DFT results

According to r²SCAN, tetragonal Ca2Rh3IrP4 [P-4m2, tetragonal] has a Rh–P nearest-neighbor distance of 2.33 Å, an Ir–P nearest-neighbor distance of 2.43 Å and a Ca–P nearest-neighbor distance of 3.07 Å.